## cubic zinc-blende AlN with 12.5% of the cations substituted by Sr and 12.5% by Hf, zero pressure, one Al36Sr6Hf6N48 SQS
r2SCAN+rVV10 results
CN_eff(N): 3.5
mean bond length around N: 1.933 angstrom

## layered hexagonal (held flat) AlN with Mg on 12.5% of the cation sites and Hf on 12.5% of the cation sites, with the dopants filling adjacent basal planes in turn, Al36Mg6Hf6N48 supercell, zero stress
r2SCAN+rVV10 results
CN_eff(N): 4.7
mean bond length around N: 1.997 angstrom

## cubic zinc-blende AlN with 12.5% of the cations substituted by In and 12.5% by Y, zero pressure, one Al36In6Y6N48 SQS
r2SCAN+rVV10 results
CN_eff(N): 3.6
mean bond length around N: 1.939 angstrom

## Mg/Zr co-substituted GaN in the layered hexagonal phase, kept flat, with cation-site fractions of 8.33% and 8.33%, respectively, wz (0001) in-plane lattice, ε∥ = 0%, 1 SQS, Ga40Mg4Zr4N48
r2SCAN+rVV10 results
CN_eff(N): 3.2
mean bond length around N: 1.880 angstrom

## B1-phase GaN with Li occupying 4.17% and Si occupying 8.33% of cation sites, zero pressure, one Ga42Si4Li2N48 SQS
r2SCAN+rVV10 results
CN_eff(N): 5.7
mean bond length around N: 2.076 angstrom

## Ca/Ti co-substituted AlN in the layered hexagonal phase, kept flat, with cation-site fractions of 8.33% and 8.33%, respectively, wz (0001) in-plane lattice, ε∥ = +3%, 1 SQS, Al40Ca4Ti4N48
r2SCAN+rVV10 results
CN_eff(N): 4.0
mean bond length around N: 1.924 angstrom